Calculated properties

| Formula | System | Functional | Remark | Result |
|---|---|---|---|---|
| α-aluminum(III) oxide | copper at the aluminum position, net magnetization 1 μB (q = -1), 0 μB (q = -2) | DFT (r2SCAN) | - | mass-weighted atomic displacement between the relaxed -1 and -2 charge states 3.97 amu^½ Å; largest single-atom relaxation between charge states -1 and -2 0.46 angstrom |
| 4H-carborundum | chlorine–carbon complex (Cl_C–Cᵢ), C(h) site, total magnetization 0 μ_B (q = +1) and 1 μ_B (q = 0), metastable structure at q = +1 | hybrid DFT (HSE06) | it has rearranged away from the named sites | mass-weighted atomic displacement between the relaxed +1 and 0 charge states 0.99 amu^½ Å; largest single-atom relaxation between charge states +1 and 0 0.13 angstrom |
| c-elemental silicon | aluminum–iron complex (Al_Si–Feᵢ), net magnetization 4 μB (q = +1), 3 μB (q = 0) | HISS | - | mass-weighted atomic displacement between the relaxed +1 and 0 charge states 1.61 amu^½ Å; largest single-atom relaxation between charge states +1 and 0 0.16 angstrom |